First-principles data

Ca2Pt4Zn3Sn in P-4m2, Li substituting for Zn (5-fold site), 1 in 12
functional: PBEsol
substitutional energy: 0.45 eV

ordered Hg0.5Zn0.5Se0.25Te0.75 in R3m, No. 160, arsenic substituting for selenium, substituted fraction x = 1/4
functional: LDA
remark: doubtful: it includes the strain energy of another functional's geometry
substitutional energy: 1.21 eV

CuAsSe in Pnma, Ge substituting for As, 1 in 8
functional: r2SCAN
substitutional energy: -0.19 eV

AlB3P3As in Pm, Se substituting for As, 1 in 8
functional: r2SCAN
substitutional energy: 1.24 eV

SrNiSi3 in I4mm, Al substituting for Si (5-fold site), 1 in 27
functional: PBEsol
substitutional energy: 0.41 eV

Li5 Tl2 in R-3m, No. 166, silver substituting for thallium, substituted fraction x = 1/8
functional: PBEsol
substitutional energy: 0.50 eV

Hf4 N8 Zr3 in C2/m, No. 12, tungsten substituting for zirconium (site 2 of 2), substituted fraction x = 1/6
functional: HSE06
substitutional energy: 4.20 eV

Au1 Pd2 Zn1 in P4/mmm, No. 123, mercury substituting for gold, substituted fraction x = 1/8
functional: HSE06
substitutional energy: -0.46 eV